Within LDA, calcium- and zirconium-codoped wurtzite AlN, with 16.7% and 16.7% of cation sites occupied, respectively (0 GPa, Al32Ca8Zr8N48 quasirandom supercell, single configuration, one polar domain) (remark: not checked against measurements) is found to have a piezoelectric constant e33 of 2.08 C/m², a piezoelectric constant e31 of -0.78 C/m², a piezoelectric constant e15 of -0.36 C/m² and a piezoelectric constant e31,f of a clamped film of -2.01 C/m².
Within PBE0-D3(BJ), the gas-phase reaction InEt3 + H2S → InEt2(SH) + C2H6 (remark: not checked against measurements; the barrier from the reactants' complex may be much higher) is found to have an activation enthalpy at 298 K (one step, from separated reactants) of 11.9 kJ/mol and an activation entropy at 298 K and 1 bar (one step, from separated reactants) of -164 J/(mol K).
An O atom (bonded to 2 In and 2 Zn; 2.75 Å from the defect) at interstitial H (charge +1; as a hydroxyl; nearest metals Zn at 2.5 Å, Zn at 2.5 Å, In at 2.6 Å, In at 2.8 Å and In at 3.1 Å) in am-InGaZnO4 was studied in r2SCAN (remark: not checked against measurements; a learned potential made the glass; includes a lasting rearrangement of the glass; without the cell's charged background, about 0.2 eV higher per unit of positive charge; with the core hole its sign may differ), where its initial-state O 1s binding-energy shift (relative to its element's mean in the defect-free film) equals -0.42 eV and its initial-state O 1s binding-energy shift (relative to the same atom without the defect) equals 0.05 eV.
Within binary-encounter-Bethe (BEB) theory on Hartree-Fock orbitals with an ωB97M-V threshold, gaseous Al(iBu)2 (name: diisobutylaluminium) (remark: not checked against measurements) is found to have a peak total electron-impact ionization cross section of 25.0 Å² and an electron energy at the peak of the ionization cross section of 70 eV.
Within detailed balance with unit sticking on rev-vdW-DF2, CH3NH2 adsorbed on the Ru (0001) facet (remark: this method missed its lab check on binding energies) is found to have a log10 of the desorption rate constant in s⁻¹ (200 °C) of 2.8, a log10 of the desorption rate constant in s⁻¹ (300 °C) of 5.2 and a log10 of the desorption rate constant in s⁻¹ (400 °C) of 6.8.
Within r2SCAN+rVV10, SiH2 on clean anatase TiO2(101) (intact molecule, surface coverage 0.86 nm^-2) (remark: the gap nearly closes, so it's sensitive to the cell and method) is found to have a net Bader charge on the adsorbate of 1.67 e and a vacuum level shift on adsorption of -0.68 eV.
gaseous AlCl(NMe2)2 (name: chlorobis(dimethylamido)aluminium) was studied in B2GP-PLYP-D3(BJ)//ωB97X-D3(BJ) (remark: not checked against measurements), where its adiabatic ionization energy equals 7.91 eV, its adiabatic electron affinity equals 0.16 eV and its anion vertical detachment energy equals 1.41 eV.
the aqueous equilibrium [Co(H2O)6]²⁺ + C2H4O7P2⁴⁻ ⇌ [Co(C2H4O7P2)(H2O)4]²⁻ + 2 H2O (ligand, in any protonation state: 1-hydroxyethane-1,1-diphosphonate) was studied in ωB97M-V/SMD//B3LYP-D4 with 12 explicit outer waters (remark: this method missed its lab check; the method's mean absolute error on like measurements is 1.8 log units), where its log10 of the binding constant at 25 °C equals 16.0 and its standard Gibbs energy of reaction at 25 °C equals -91.6 kJ/mol.
Within detailed balance with unit sticking on rev-vdW-DF2, Ti(N(CH3)2)2Cl2 adsorbed on Al-terminated Al3Ti(110) (remark: this method missed its lab check on binding energies) is found to have a log10 of the desorption rate constant in s⁻¹ (200 °C) of -0.5, a log10 of the desorption rate constant in s⁻¹ (300 °C) of 3.3 and a log10 of the desorption rate constant in s⁻¹ (400 °C) of 6.0.
the gas-phase reaction SeH(NMe2) → SeH + NMe2 was studied in ωB97M-V//PBE0-D3(BJ) (remark: not checked against measurements), where its bond dissociation enthalpy at 298 K equals 197.1 kJ/mol, its Gibbs energy of reaction at 298 K and 1 bar equals 148 kJ/mol, its Gibbs energy of reaction at 500 K and 1 bar equals 115 kJ/mol and its Gibbs energy of reaction at 700 K and 1 bar equals 83 kJ/mol.
Within r2SCAN+rVV10, the etch step (*Si)GeCl3 + HCl(g) → *SiH + GeCl4(g) (HCl breaking the last Ge-Si back bond) on (111)-oriented silicon in which every top surface atom carries one H atom (simulation box with 1.15 nm² in-plane area) (remark: not checked against measurements) is found to have an adsorption energy before reaction (negative if bound) of -0.23 eV, a reaction energy (from the separated reactants to the separated products) of 0.18 eV, a reaction energy (from the separated reactants to the adsorbed products, before desorption) of -0.10 eV and a desorption energy of the gaseous product of 0.29 eV.
the gas-phase dissociative electron attachment e⁻ + TeMe(SH) → TeMe + SH⁻ was studied in ωB97M-V//ωB97X-D3(BJ) (remark: not checked against measurements), where its thermochemical threshold energy at 0 K equals -0.09 eV.
Within transition-state theory on rev-vdW-DF2//r2SCAN+rVV10, the reaction O-H* + Zr(NMe2)4 → O-Zr(NMe2)3* + HNMe2 (Zr(NMe2)4 = tetrakis(dimethylamido)zirconium) at a full inhibitor layer of (dimethylamino)trimethylsilane (bound by SiMe3(NMe2) + H* → SiC3H9* + C2H7N; 2.8 per nm²), less one molecule per cell, on amorphous SiO2 with 4.1 OH/nm² (in-plane cell area 1.45 nm², pressure of the gas 10 Pa) (remark: not checked against measurements; from a constrained structure, not a true saddle; one patch of a glass that a learned potential made; the slab has a lower form; with estimated vibrations) is found to have a Arrhenius activation energy of the reaction from the adsorbed state (250 °C) of 0.37 eV, a log10 of the rate constant of the reaction from the adsorbed state in s⁻¹ (250 °C) of 6.3, a log10 of the reverse rate constant in s⁻¹ (250 °C) of 1.8 and a log10 of the reaction probability per collision (250 °C) of -7.2.
the reaction Co(C2H4)Cl* → CoCl* + C2H4* on Al/Co-terminated CoAl(110) was studied in harmonic transition-state theory on rev-vdW-DF2 (remark: this method missed its lab check on barriers; the program warned about an electronic state), where its log10 of the backward rate constant in s⁻¹ (300 °C, per site at unit coverages) equals 5.4.
ZrO2, polar orthorhombic Pca21 structure, O sublattice 1.56% vacant with no charge compensation (Zr32O63 cell at zero stress, coherent polarization reversal via the tetragonal structure) was studied in r2SCAN (remark: the same calculation in r2SCAN+rVV10 missed its lab check; real films switch at far lower fields), where its intrinsic coercive field from the path's steepest slope (forward) equals 10.3 MV/cm and its intrinsic coercive field from the path's steepest slope (backward) equals 10.3 MV/cm.
the gas-phase dissociative ionization e⁻ + Mo(NtBu)2(OH)2 → Mo(NtBu)(OH)2⁺ + NtBu + 2 e⁻ was studied in B2GP-PLYP-D3(BJ)//ωB97X-D3(BJ) (remark: not checked against measurements), where its thermochemical threshold energy at 0 K equals 11.70 eV.